Task: estimate the HISS result for Pb₃CdS₂Se₂ in #25.
Answer: V/N 26.2 Å3/atom

Task: estimate the HSE06 result for ordered Ba₀.₅Sr₀.₅CuSb in #44.
Answer: V/N 28.0 Å3/atom

Task: estimate the rVV10 result for H6O2ICl in R3m.
Answer: V/N 13.8 Å3/atom

Q: What does PBEsol give for the calcium thorium sulfide Ca₂ThS₄ in #65?
A: The V/N is 26.6 Å3/atom.

Task: estimate the HISS result for CaSnS2 in P4/mmm.
Answer: V/N 23.8 Å3/atom

Task: estimate the HSE06 result for YV2Sn2 in I4/mmm.
Answer: V/N 20.5 Å3/atom

Q: What does PBEsol+D3(BJ) give for In3GaSe3S in Cm (at 4 GPa)?
A: The V/N is 24.1 Å3/atom.

Q: What does PET-OMat-S (machine-learned potential) give for AlGa₂P₂Sb in #119?
A: The V/N is 23.6 Å3/atom.

Q: What does r²SCAN give for Ti2Mo3WC3 in P3m1?
A: The V/N is 12.5 Å3/atom.

Q: What does r²SCAN give for the cesium rubidium gold phosphide CsRbAuP in #11?
A: The V/N is 33.3 Å3/atom.

Task: estimate the PET-OMat-S (machine-learned potential) result for the cesium actinium selenide CsAcSe₂ in #166.
Answer: V/N 39.4 Å3/atom

Task: estimate the rVV10 result for Nb₃Se₂Te₄ in #156.
Answer: V/N 26.9 Å3/atom